Simulation summary

[r2SCAN+rVV10] Ge3Te2Cl6 (space group P-3), substrate: Si(111): misfit strain for the best simple lattice match to Si(111) = 1.3 %, strain ε of the best symmetry-retaining coincidence lattice with Si(111) = 1.3 %, epitaxial strain on Si(111) (best simple symmetry-preserving lattice match) = 1.3 %, smallest commensurate supercell area on Si(111) with at most 2% strain = 38 Å²